We ran r2SCAN+rVV10 on NaSbSeS in Cc, #9 and found that its V/N is 26 Å^3/atom.

We ran r2SCAN+rVV10 on a (10-17)-oriented ThTeS surface in R3m, #160 (remark: may be polar) and found that its surface formation energy is 0.6 J/m2.